DFT results

Crystal, Case, Method, Remark, Oxygen-17 quadrupolar coupling C_Q [MHz]
a-InGaZnO4 cooled at a rate of 270 × 10¹² K/s, "O atom (bonded to 1 In, 2 Ga and 1 Zn at 1.87 to 2.32 Å), undefected host, quenched structure no. 6", LAK on r2SCAN geometries, such values missed their lab check; a learned potential made the glass, -3.37